Computed values

YMn2Si2 (I4/mmm); SCAN; ρ 5.43 g/cc; D(EF) 0.39 per eV per atom; vs measured: density 5.18 g/cm³ (ThCr2Si2 type, powder, 293 K, from lattice constants, neutron diffraction)
Lu3TaO7 (No. 14); r²SCAN; ρ 9.72 g/cc; ΔE vs. competing phases 4 meV/atom; cohesive energy (E_coh) 7.39 eV per atom
Ta2W2C3N (No. 35); r²SCAN; ρ 15.04 g/cc; ΔE vs. competing phases 133 meV/atom; cohesive energy (E_coh) 7.90 eV per atom; D(EF) 0.41 per eV per atom
Cu2NiGe (No. 59); r²SCAN; ρ 9.06 g/cc; ΔE vs. competing phases 66 meV/atom; cohesive energy (E_coh) 4.15 eV per atom; D(EF) 0.35 per eV per atom
Zr4Pb2C3 (No. 166); r²SCAN; ρ 8.54 g/cc; ΔE vs. competing phases 55 meV/atom; cohesive energy (E_coh) 6.46 eV per atom; D(EF) 0.29 per eV per atom
KInO2 (No. 166); r2SCAN+rVV10; ρ 5.40 g/cc; ΔE vs. competing phases -136 meV/atom; cohesive energy (E_coh) 4.20 eV per atom
La2Ce4O11 (No. 14); r²SCAN; ρ 6.61 g/cc; ΔE vs. competing phases -8 meV/atom; cohesive energy (E_coh) 6.95 eV per atom
AuGa8Br8Cl7 (No. 1); rev-vdW-DF2; ρ 3.95 g/cc; ΔE vs. competing phases 66 meV/atom
LuOs2B2 (No. 70); r²SCAN; ρ 13.50 g/cc; ΔE vs. competing phases 45 meV/atom; cohesive energy (E_coh) 7.09 eV per atom; D(EF) 0.28 per eV per atom
ordered HfGe0.5Si1.5 (No. 38); r²SCAN; ρ 8.56 g/cc; ΔE vs. competing phases 44 meV/atom; cohesive energy (E_coh) 5.63 eV per atom; D(EF) 0.22 per eV per atom
Cr2ZrTe4 (No. 164); r2SCAN+rVV10; ρ 6.64 g/cc; ΔE vs. competing phases 84 meV/atom; cohesive energy (E_coh) 3.95 eV per atom; D(EF) 0.30 per eV per atom
Ac2HfSe5 (Pnma); r²SCAN; ρ 8.01 g/cc; ΔE vs. competing phases -6 meV/atom; cohesive energy (E_coh) 5.33 eV per atom
IrAl6 (No. 63); GGA-PBEsol; ρ 5.37 g/cc; ΔE vs. competing phases 67 meV/atom; D(EF) 0.36 per eV per atom
ordered In0.5Ga0.5F2 (No. 14); r²SCAN; ρ 4.96 g/cc; ΔE vs. competing phases -5 meV/atom; cohesive energy (E_coh) 3.99 eV per atom
K4Li2CaSiAs4 (No. 121); r²SCAN; ρ 2.83 g/cc; ΔE vs. competing phases 36 meV/atom; cohesive energy (E_coh) 2.80 eV per atom
CsPd4As2 (No. 166); r²SCAN; ρ 7.68 g/cc; ΔE vs. competing phases 45 meV/atom; cohesive energy (E_coh) 3.67 eV per atom; D(EF) 0.59 per eV per atom
Ta4WC4 (No. 87); r²SCAN; ρ 14.88 g/cc; ΔE vs. competing phases 27 meV/atom; cohesive energy (E_coh) 8.39 eV per atom; D(EF) 0.23 per eV per atom
Hf2N2Po (No. 137); r²SCAN; ρ 9.96 g/cc; ΔE vs. competing phases 14 meV/atom; cohesive energy (E_coh) 6.42 eV per atom
InHf2S4 (No. 10); r2SCAN+rVV10; ρ 5.92 g/cc; ΔE vs. competing phases 67 meV/atom; cohesive energy (E_coh) 5.53 eV per atom; D(EF) 0.33 per eV per atom
graphitic zinc(II) oxide; r²SCAN; ρ 5.97 g/cc; ΔE vs. competing phases 59 meV/atom; cohesive energy (E_coh) 3.73 eV per atom; vs measured: ZnO (P63mc): cohesive energy 3.77 eV per atom; ZnO (hexagonal, P63mc): density 5.7 g/cm³ (293 K)
Co2NiBeSi4 (R-3m); r²SCAN; ρ 5.32 g/cc; ΔE vs. competing phases 32 meV/atom; cohesive energy (E_coh) 4.98 eV per atom; D(EF) 0.30 per eV per atom
Li5IrSn2 (P-4m2); r²SCAN; ρ 5.89 g/cc; ΔE vs. competing phases 25 meV/atom; cohesive energy (E_coh) 3.10 eV per atom; D(EF) 0.37 per eV per atom
NaCaMgZrCo3Si3 (No. 99); r2SCAN+rVV10; ρ 4.05 g/cc; ΔE vs. competing phases 32 meV/atom; cohesive energy (E_coh) 4.57 eV per atom; D(EF) 0.47 per eV per atom
TiNi3 (No. 166); r²SCAN; ρ 8.16 g/cc; ΔE vs. competing phases -93 meV/atom; cohesive energy (E_coh) 5.12 eV per atom; D(EF) 0.24 per eV per atom
Hf3Ti3C2N3 (P21/m); r²SCAN; ρ 9.47 g/cc; ΔE vs. competing phases 40 meV/atom; cohesive energy (E_coh) 7.20 eV per atom; D(EF) 0.31 per eV per atom
Ba3Ni2C6 (No. 166); r2SCAN+rVV10; ρ 4.52 g/cc; cohesive energy (E_coh) 5.68 eV per atom; D(EF) 0.474 per eV per atom
Mg3Te2I2 (No. 166); r²SCAN; ρ 4.52 g/cc; ΔE vs. competing phases 44 meV/atom; cohesive energy (E_coh) 2.82 eV per atom
CoNi8 (I4/mmm); r²SCAN; ρ 9.27 g/cc; ΔE vs. competing phases -1 meV/atom; cohesive energy (E_coh) 4.67 eV per atom; D(EF) 0.82 per eV per atom
pyrochlore gadolinium titanate; r²SCAN; ρ 6.58 g/cc; ΔE vs. competing phases -7 meV/atom; cohesive energy (E_coh) 6.98 eV per atom; vs measured: density 6660 kg/m³
Ag3As2O7 (C2/c); r²SCAN; ρ 5.27 g/cc; ΔE vs. competing phases 16 meV/atom; cohesive energy (E_coh) 3.71 eV per atom
Ba3Pt2ZnSi3 (No. 189); r²SCAN; ρ 6.73 g/cc; ΔE vs. competing phases 146 meV/atom; cohesive energy (E_coh) 4.39 eV per atom; D(EF) 0.99 per eV per atom
HgCd11Zn11BeO24 (No. 1); B3LYP; ρ 6.23 g/cc